r2SCAN+rVV10 with HSE06 band edges predicts that Au vacancy in BaLaAuTeSe2 (Cmcm) (in the growth that favours it most) has a formation energy (E_F = E_g/2) of 0.15 eV. r2SCAN with HSE06 band edges gives F(S) in sulvanite Cu3VS4 (in the growth that favours it most) a formation energy (E_F = E_g/2) of 1.83 eV. r2SCAN with HSE06 band edges predicts that Ta on Si's site in zinc-blende GeSi (F-43m) (in the growth that favours it most) (remark: further charges may be stable) has a formation energy (E_F = E_g/2) of 4.97 eV. r2SCAN with HSE06 band edges gives V(O) in MgHf2O5 (Cmcm, no. 63) (site 8f at 0 0.05 0.11, in the growth that favours it most) (remark: further charges may be stable) a formation energy (E_F = E_g/2) of -0.15 eV. r2SCAN with HSE06 band edges predicts that Mg on Ga's site in Ag2InGaS4 (I-4) (in the growth that favours it most) has a formation energy (E_F = E_g/2) of 0.42 eV. r2SCAN+rVV10 with HSE06 band edges gives C on As's site in Mg2SnSiAs4 (I-4) (in the growth that favours it most) (remark: further charges may be stable) a formation energy (E_F = E_g/2) of 2.65 eV. r2SCAN with HSE06 band edges gives V(Ti) in Sr2CaTi3O9 (Pm, no. 6) (site 2c at 0.5 0.25 0.01, in the growth that favours it most) (remark: further charges may be stable) a formation energy (E_F = E_g/2) of 3.42 eV. r2SCAN with HSE06 band edges predicts that O(i) in bismuth sesquioxide (P21/c, no. 14) (in the growth that favours it most) (remark: further charges may be stable) has a formation energy (E_F = E_g/2) of 0.36 eV. r2SCAN+rVV10 with HSE06 band edges gives N(Se) in ordered Mg0.4Cd0.6Se (I-4m2, no. 119) (site 4f at 0 0.5 0.65, in the growth that favours it most) (remark: further charges may be stable) a formation energy (E_F = E_g/2) of 2.48 eV. r2SCAN+rVV10 with HSE06 band edges gives Mg(In) in InGaAlSb3 (Imm2, no. 44) (in the growth that favours it most) a formation energy (E_F = E_g/2) of 0.21 eV. r2SCAN with HSE06 band edges gives F on O's site in BaSn2O3 (C2/c) (site 4e at 0 0.63 0.25, in the growth that favours it most) a formation energy (E_F = E_g/2) of 0.96 eV. r2SCAN with HSE06 band edges predicts that Er(Sr) in SrBi2O6 (P-31m, no. 162) (in equilibrium with the phases into which the crystal would decompose) (remark: further charges may be stable) has a formation energy (E_F = E_g/2) of 0.24 eV.